DFT results

formula & symmetry & theory & remark & energy of mixing ΔE_mix (reference states: GaAl₄BP₆ and GaIn₄BP₆, both in space group Cm) [meV/atom] \\
\hline
GaAl₂In₂BP₆ & Cm & PET-MAD-S 1.6+D3(BJ) (machine-learned potential) & doubtful: the cell and its end members may not have kept one structure & -5.193 \\